r²SCAN run on beta-GaSe finished: high-frequency dielectric constant ε∞ (r2SCAN) = 7.09; vs measured: electronic permittivity 5.76 (hexagonal, along c)
r²SCAN run on layered monoclinic GeSe2 finished: high-frequency dielectric constant ε∞ (r2SCAN) = 5.88
r²SCAN run on SrN2O6 [Pa-3, #205] finished: high-frequency dielectric constant ε∞ (r2SCAN) = 2.41; vs measured: electronic permittivity 2.46
r²SCAN run on Ba2Bi2O5 [P21/c] finished: high-frequency dielectric constant ε∞ (r2SCAN) = 4.87